First-principles data

With r2SCAN, we obtain for CdZn3N2Cl2 (Pc) a theoretical energy band gap of 2.3 eV.